DFT results

[BEEF-vdW] Ba3NiRu2Ir3Sb6 (space group F222) (remark: doubtful: it includes the strain energy of another functional's geometry): formation energy = -0.4 eV per atom
[hybrid DFT (HSE06)] Cu3AgGa4O8 (space group R-3m): formation energy = -1.4 eV per atom
[hybrid DFT (HSE06)] Zr4Zn2In5 (space group P2/m): formation energy = -0.4 eV per atom
[DFT-LDA] MgYPd2 (space group P4/mmm) (remark: doubtful: it includes the strain energy of another functional's geometry): formation energy = -0.8 eV per atom
[SevenNet-l3i5+D3(BJ) (machine-learned potential)] Mo2S3Te (space group C2/m): formation energy = -0.8 eV per atom
[r2SCAN+D3(BJ)] AsNbO4 (space group P-1): formation energy = -2.2 eV per atom
[DFT (r2SCAN)] Cu2MnSiS4 (space group I-42m): formation energy = -0.7 eV per atom
[MACE-MPA-0 (machine-learned potential)] Co2Ni3Pt5Cu6 (space group P1): formation energy = 0.0 eV per atom
[DFT-LDA] VZn3Ga3 (space group R-3m): formation energy = -0.1 eV per atom
[MACE-MPA-0 (machine-learned potential)] Ti4V3C3N4 (space group R3m): formation energy = -1.1 eV per atom
[vdW-DF] CaScCu2Ga2 (space group P-3m1) (remark: doubtful: it includes the strain energy of another functional's geometry): formation energy = -0.4 eV per atom
[hybrid DFT (HSE06)] double perovskite Sr2LuNbO6: formation energy = -3.2 eV per atom
[DFT (r2SCAN)] K2FeRuO6 (space group R-3m): formation energy = -1.4 eV per atom
[PET-OMAD-S (machine-learned potential)] Al5GaP5As (space group P1): formation energy = -0.5 eV per atom
[hybrid DFT (HSE06)] VGaO2 (space group R-3m) (remark: doubtful: it includes the strain energy of another functional's geometry): formation energy = -1.7 eV per atom
[DFT (r2SCAN)] Mg4La3Ag4 (space group Immm) (remark: doubtful: it includes the strain energy of another functional's geometry): formation energy = -0.2 eV per atom
[PET-MAD-S 1.6+D3(BJ) (machine-learned potential)] SnGeSSe3 (space group Cm), nanosheet, 1L nanosheet: formation energy = -0.2 eV per atom
[DFT (PBEsol)] V4Cr2Mn3 (space group P-3m1): formation energy = -0.2 eV per atom
[DFT (PBEsol)] BiSO3F (space group P2_1/m): formation energy = -1.5 eV per atom
[DFT (PBEsol)] Mg2Co3O8 (space group C2/m): formation energy = -1.6 eV per atom
[SCAN+rVV10] Mg2Zn3O5 (space group C2): formation energy = -2.2 eV per atom
[SevenNet-0 (machine-learned potential)] Zr3TiVAg (space group I4/mmm): formation energy = 0.0 eV per atom
[PBEsol+D3(BJ)] Ca3Ga4Al2 (space group C2/m) (remark: doubtful: it includes the strain energy of another functional's geometry): formation energy = -0.5 eV per atom
[rMS-RPBEl] SrRu2Ge2 (space group Fddd) (remark: doubtful: it includes the strain energy of another functional's geometry): formation energy = -0.5 eV per atom